Crystal, Space group, System, Theory, Remark, Result
the gas-phase reaction Ti(OMe)4 + SiH4 → TiH(OMe)3 + SiH3(OMe), -, -, r2SCAN-D4//PBE0-D3(BJ), not checked against measurements; the saddle lies below the separated products; a lower saddle may have been missed, "activation enthalpy at 298 K (one step, from separated reactants) 45.5 kJ/mol"
quartz (silica), P3_221, "Te_O, global-minimum configuration found for each charge state", DD-r2SCAN, not checked against measurements, "relaxation volume (charge 0) 54.5 Å³; slope of the formation energy with tensile biaxial strain in the (001) plane (charge 0) -232 meV/%; slope of the formation energy with tensile strain under uniaxial stress along [100] (charge 0, minimum over orientations) -146 meV/%; slope of the formation energy with tensile strain under uniaxial stress along [100] (charge 0, maximum over orientations) -66 meV/%"
H at an interstitial site in amorphous In-Ga oxide (In:Ga = 1:2 at. ratio), -, "charge: -1, geometry: hydroxyl, O–Ga: 1.94 Å, O–In: 2.13 Å, H to next O: 1.72 Å", r2SCAN meta-GGA, a learned potential made the glass; this method's wavenumbers just missed their lab check, harmonic O-H stretch wavenumber 3314 cm-1; O-H bond length 0.984 Å; Bader charge of H 0.62 e
gas-phase dissociative ionization e⁻ + BH2(iPr) → BH2 + iPr⁺ + 2 e⁻, -, -, r2SCAN-D4//ωB97X-D3(BJ), not checked against measurements, thermochemical threshold energy at 0 K 11.24 eV
underdense amorphous InGaZnO4 of density 5.53 g/cm³, -, "O atom (bonded to 2 Ga and 1 Zn; 3.68 Å from the defect) at an O vacancy holding two H (charge +2; as one H on metal and a hydroxyl; the missing O was bonded to 2 In and 1 Zn; nearest metals In at 2.1 Å, In at 2.1 Å, Zn at 2.6 Å, Zn at 3.6 Å and Zn at 3.6 Å)", LAK on r2SCAN geometries, such values missed their lab check; a learned potential made the glass, quadrupole coupling C_Q of ¹⁷O 4.64 MHz
a-InZnO (In:Zn = 2:1), -, "In atom (neighbours O at 2.07, 2.13, 2.20 and 2.41 Å; nearest metal In at 3.06 Å; 1.82 Å from the defect) with the most spin in its sphere at an O vacancy (charge +1; the missing O was bonded to 3 In and 1 Zn; nearest metals In at 1.8 Å, In at 2.2 Å, Zn at 2.2 Å, In at 2.8 Å and In at 3.6 Å)", r2SCAN meta-GGA, a learned potential made the glass; it may ionize in a larger cell; this form is never the stable one in HSE06, net s spin on the atom (in its PAW sphere) 0.115 electrons; net p spin on the atom (in its PAW sphere) 0.059 electrons; net d spin on the atom (in its PAW sphere) 0.005 electrons
gas-phase ion-pair formation e⁻ + Hf(SiMe3)Cl3 → HfCl3⁻ + SiMe3⁺ + e⁻, -, -, ωB97M-V//ωB97X-D3(BJ), not checked against measurements, thermochemical threshold energy at 0 K 7.46 eV
Ti_B defect in a freestanding h-BN monolayer, -, -, dielectric-dependent range-separated hybrid r2SCAN, such values missed their lab check, transition level above valence band (+1/0) 2.61 eV; transition level relative to the vacuum level (+1/0) -5.24 eV; transition level above valence band (0/-1) 6.22 eV; transition level relative to the vacuum level (0/-1) -1.62 eV
otherwise H-passivated Si(110) surface, -, "reaction CH3* + H* → CH4(g) (recombinative desorption) at two top atoms that surface each other across a trough (Si-CH3 and Si-H), 1.25 nm² supercell", RPBE//r2SCAN+rVV10, r2SCAN+rVV10 missed its lab check on barriers, activation barrier (from the start of the path) 2.80 eV; reverse barrier (from the adsorbed products) 1.22 eV
water-solvated [Cu(SO3)(H2O)3] complex, -, "square pyramidal, doublet, ligand bound by 2 O; ligand, in any protonation state: sulfite", B3LYP-D4/C-PCM with no outer waters, -, bond length from Cu to the ligand's O 1.973 Å; shortest bond length from Cu to water 2.031 Å; longest bond length from Cu to water 2.308 Å
wurtzite Al0.75Sc0.25N doped with 8.33% Y on the cation sites, -, "(0001) film, biaxial strain ε = +1%, one quasi-random cation arrangement in an Al32Sc12Y4N48 cell", r2SCAN+rVV10, -, mean Born effective charge of N (perpendicular to c) -2.77 e; mean Born effective charge of N (along c) -2.95 e
"aqueous conversion of [Ce(NH3)(OH)(H2O)6]²⁺ (distorted square antiprismatic, doublet) to [Ce(NH3)(OH)(H2O)4]²⁺ (octahedral, doublet)", -, atom balance closed with H2O(liq), r2SCAN-D4/SMD//B3LYP-D4 with no outer waters, "not checked against measurements; Ce's f orbital was held fixed, which can move it by several kJ/mol", standard Gibbs energy change at 25 °C 7.6 kJ/mol
amorphous TiO2 with 4.1×10¹⁴ OH/cm², -, "reaction O-H* + Ru(tmm)(CO)3 → O-Ru(CO)3(tmm·H)* (Ru(tmm)(CO)3 = tricarbonyl(trimethylenemethane)ruthenium) at a full inhibitor layer of trimethoxy(propyl)silane (bound by Si(nPr)(OMe)3 + H* → SiC5H13O2* + CH4O; 2.0 per nm²), less one molecule per cell,, surface cell area 1.46 nm²", r2SCAN+rVV10, one patch of a glass that a learned potential made, reacting H-C distance at the transition state 2.06 Å; reacting Ru-O distance at the transition state 2.70 Å; reacting O-H distance at the transition state 0.98 Å; reacting Ru-C distance at the transition state 3.11 Å
gaseous TiCl4(NCMe), -, name: (acetonitrile)tetrachlorotitanium, r2SCAN-D4//ωB97X-D3(BJ), not checked against measurements, vertical ionization energy 9.95 eV; adiabatic ionization energy 9.30 eV; vertical electron affinity 1.55 eV; adiabatic electron affinity (the anion is in loosely held pieces) 2.49 eV; anion vertical detachment energy (the anion is in loosely held pieces) 3.19 eV
tetragonal (P42/nmc) ZrO2 with Er on 12.5% of the cation sites and compensating vacancies on 3.12% of the O sites, -, "stress-free, one quasi-random Zr28Er4O62 cell", r2SCAN meta-GGA, not checked against measurements; 4f levels left out, theoretical band gap (counting any defect levels) 4.42 eV
decomposition of *RuH2(PF3)4 to *RuH2(PF3)3 and *PF3 on CO-modified Ru(0001) (CO coverage 5.7 nm⁻²), -, supercell area of 1.59 nm², RPBE//rev-vdW-DF2, "it may split as it lands; further bonds break past the saddle; the reactant is unbound in this method, so this means little; the top lies below the separated reactants or products", activation barrier from the adsorbed reactant -0.02 eV